Calculated properties

* rhombohedral double perovskite Ba₂BiTaO₆, (0001) in-plane biaxial strain of -2%: PBE (remark: doubtful) E_strained − E_unstrained 8.975 meV atom⁻¹
* SrB₂CrO₆ (space group P1̄): PBE+U a-axis lattice constant 4.833 Å, lattice parameter b 4.900 Å, cell length c 6.147 Å